Calculated properties

| Formula | Symmetry | Case | Method | Remark | Highest zone-center phonon frequency [cm⁻¹] |
|---|---|---|---|---|---|
| AlAsBa2O6 | Fm-3m | - | r2SCAN | without LO-TO splitting | 670 |
| paraelectric Al2BaO4 | - | - | PBEsol | without LO-TO splitting | 957 |
| BaInPdZn | R3m | - | PET-OMAD-S (machine-learned potential) | without LO-TO splitting | 183 |
| D022 Ni3V | - | (001)-plane biaxial strain: +0.75% | PET-OMAD-S (machine-learned potential) | without LO-TO splitting | 268 |
| ScSr2 | R-3m | - | PBEsol | without LO-TO splitting | 156 |
| CsK2RbAu2P2 | Pm | +2% biaxial strain in the (001) plane, other dimensions held | HSE06 | without LO-TO splitting | 295 |
| MgIn2Se4 | P-42m | - | r2SCAN | without LO-TO splitting | 289 |
| ordered Mg0.5Zn0.5S | I-42d | +3% uniaxial strain parallel to [110] | HISS | without LO-TO splitting | 350 |
| InAl2NAs2 | Imm2 | -2.25% biaxial strain in the (100) plane | PBEsol | without LO-TO splitting | 743 |
| BiBrZn | Cmcm | fixed ZnBiI cell | LDA | without LO-TO splitting | 197 |
| HfN2Ti2 | Immm | - | r2SCAN | without LO-TO splitting | 603 |
| Ge6S3Se2Te | C2/m | - | PET-MAD-S 1.6 (machine-learned potential) | without LO-TO splitting | 247 |
| Ag2HfSeTe2 | Cmc21 | - | PBEsol | without LO-TO splitting | 222 |
| C49 HfSi2 | - | at 16 GPa | MACE-MPA-0 (machine-learned potential) | without LO-TO splitting | 468 |
| N8Si5Zr | R-3m | - | PET-MAD-S 1.6+D3(BJ) (machine-learned potential) | without LO-TO splitting | 956 |
| Ta3W2Zr | P4/mmm | +1% uniaxial strain parallel to [001] | EAM (force field) | without LO-TO splitting | 187 |
| CaPdZn6 | P4/mmm | - | HSE06 | without LO-TO splitting | 197 |
| Pb4SSe2Te | P2/m | biaxially strained by +1.6% in the (001) plane, cell otherwise fixed | r2SCAN | without LO-TO splitting | 156 |
| PtSe8SnZr2 | P3m1 | (0001)-plane biaxial strain: +3% | r2SCAN+D3(BJ) | without LO-TO splitting | 249 |
| SnSi3CGe3 | Pmm2 | - | GFN1-xTB (tight binding) | without LO-TO splitting | 736 |
| ordered Ge0.5Si3.5C | R3m | (0001)-plane biaxial strain: -3% | PET-MAD-S 1.6 (machine-learned potential) | without LO-TO splitting | 776 |
| PtS4Se2Sn2 | C2/m | (100)-plane biaxial strain: -0.5% | r2SCAN+D3(BJ) | without LO-TO splitting | 326 |
| Au3CaSi6Sr2 | C2/m | fixed Sr2CaPd3Si6 cell | r2SCAN | doubtful: it relaxed to a cell whose proportions differ from the given one's by over 8%; without LO-TO splitting | 323 |
| Ag2CoCu | P4/mmm | - | EAM (force field) | without LO-TO splitting | 225 |
| Ni2PtSi4 | R-3m | at 9 GPa | PBEsol | without LO-TO splitting | 415 |
| La3S6Y | P3m1 | - | MACE-MPA-0 (machine-learned potential) | without LO-TO splitting | 283 |
| BaCuLuSe3 | Cmcm | - | r2SCAN | without LO-TO splitting | 191 |
| vacancy-ordered double perovskite Cl6Rb2Ti | Fm-3m | - | r2SCAN | without LO-TO splitting | 329 |
| AgPd2Zn | P4/mmm | - | r2SCAN | without LO-TO splitting | 213 |
| BaF6Te | C2/m | - | PBEsol | without LO-TO splitting | 539 |
| NiAs-type ScTe | - | +2% uniaxial strain parallel to [1-100] | PET-MAD-S 1.6 (machine-learned potential) | without LO-TO splitting | 210 |
| CaPb2SnTe4 | P2/m | - | optPBE-vdW | without LO-TO splitting | 161 |